Q: What does BEEF-vdW give for Bi substituting for Pb (site 2 of 3) in MgPb3Sn2Se6 (P3m1, no. 156) (Bi doping level: 16.7%)?
A: The calculated E_gap (HOMO-LUMO) is 0.000 eV.

Q: What does DFT-r2SCAN give for Bi substituting for Sn (site 3 of 4) in SnSi2 (Pm, no. 6) (sublattice concentration 1/8)?
A: The calculated E_gap (HOMO-LUMO) is 0.000 eV.

Q: What does DFT-HSE06 give for S substituting for O in Ba2Y2Ge2O (I4/mmm, no. 139) (sublattice concentration 1/5)?
A: The calculated E_gap (HOMO-LUMO) is 0.000 eV.

Q: What does vdW-DF3-opt2 give for In3GaAs4 (Amm2, no. 38)?
A: The calculated E_gap (HOMO-LUMO) is 0.030 eV.

Q: What does optB86b-vdW give for a neutral Si vacancy in Ta2RuSi2 (C2/m) (30-atom cell)?
A: The calculated E_gap (HOMO-LUMO) is 0.000 eV.

Q: What does r²SCAN+rVV10 give for Si substituting for In (next to 1 As and 3 Sb) in In3Ga2AsSb4 (P1, no. 1) (sublattice concentration 1/9)?
A: The calculated E_gap (HOMO-LUMO) is 0.000 eV.

Task: estimate the DFT (LDA) result for Bi substituting for Hf in SnHfSe3 (P-1) (1 in 6).
Answer: calculated E_gap (HOMO-LUMO) 0.000 eV

Q: What does DFT (LDA) give for the neutral Si vacancy (site 5 of 5) in GeSi7 (Pmma, no. 51) (periodic cell with 32 atoms)?
A: The calculated E_gap (HOMO-LUMO) is 0.000 eV.